Simulation summary

Mg4IrPtIn2 (P-6m2) / HSE12 / calculated band gap Eg: 0.00 eV
Cr2Ti4TaNbN8 (C2/m) / HSE06 / calculated band gap Eg: 0.00 eV